Computed values

Calculations on an isolated Ru adatom on W(110) with 25% Ga in the top layer with r2SCAN+rVV10 (remark: the added element's arrangement is assumed) yield an energy change on exchange with a surface atom of -0.662 eV.
Calculations on a single Cu adatom on Co(0001) with Bi in a quarter of its top layer with RPBE (remark: the adatom is metastable, as it's lower once it enters or rearranges the surface; the added element's arrangement is assumed) yield an energy change on exchange with a surface atom of -0.680 eV.
With r2SCAN+rVV10, we obtain for an isolated Mo adatom on Cu(111) with 25% Ti in the top layer (remark: the added element's arrangement is assumed) an energy change on exchange with a surface atom of -0.678 eV.
Calculations on an isolated Co adatom on Ta(110) with 25% In in the top layer with r2SCAN+rVV10 (remark: functionals disagree on its spin; the added element's arrangement is assumed) yield an energy change on exchange with a surface atom of -0.761 eV.
With r2SCAN+rVV10, we obtain for an isolated Ru adatom on Mo(110) with 25% Au in the top layer (remark: the added element's arrangement is assumed) an energy change on exchange with a surface atom of -0.692 eV.